LAK with a full core hole on r²SCAN geometries run on melt-quenched amorphous InGaZnO4 (quench rate 3 K/ps), O atom (neighbours Zn at 1.92 Å (which has 4 O), Zn at 1.96 Å (4 O), In at 2.27 Å (5 O), In at 2.27 Å (6 O); 2.49 Å from the defect) at an O vacancy (charge +2; the missing O was bonded to 2 In and 1 Zn; nearest metals In at 2.2 Å, Zn at 2.5 Å, Ga at 2.9 Å, In at 3.4 Å and Zn at 3.5 Å), convolved with a 1 eV broadening function, energies calibrated on the observed peak of ZnO (remark: such values missed their lab check; a learned potential made the glass) finished: leading-edge position of the O K-edge XAS at σ_abs = 0.25 Mb = 531.31 eV, intensity-weighted mean energy of the O K-edge absorption (528–548 eV) = 538.52 eV, X-ray absorption peak energy Ep (O K edge, 1st of 4 peaks) = 532.2 eV, E_peak (O K-edge XAS, 2nd of 4 peaks) = 534.9 eV, E_peak (O K-edge absorption, peak 3 of 4) = 539.0 eV, O K-edge XANES peak energy (peak 4 of 4) = 542.2 eV